According to r2SCAN+rVV10 with independent particles and HSE06's gap, where absorption reaches 1 per μm, BiAlTe in Pnma (gap: HSE06, wavelength: 589, thickness: 500) has a photon energy at α = 1 × 10⁴ cm⁻¹ of 1.63 eV.

According to r2SCAN+rVV10 with independent particles and HSE06's gap, where absorption reaches 1 per μm, LiMgGaF6 in P4_2nm (gap: HSE06, wavelength: 589, thickness: 500) (remark: 0.36 eV above the gap) has a photon energy at α = 1 × 10⁴ cm⁻¹ of 9.19 eV.

According to r2SCAN with independent particles and HSE06's gap, where absorption reaches 1 per μm, SrCu2GeS4 in P3221 (gap: HSE06, wavelength: 589, thickness: 500) (remark: by direct transitions alone, 0.07 eV above the indirect gap) has a photon energy at α = 1 × 10⁴ cm⁻¹ of 2.56 eV.

According to r2SCAN with independent particles and HSE06's gap, where absorption reaches 1 per μm, byströmite (magnesium antimonate) (gap: HSE06, wavelength: 589, thickness: 500) (remark: 0.78 eV above the gap) has a photon energy at α = 1 × 10⁴ cm⁻¹ of 4.08 eV.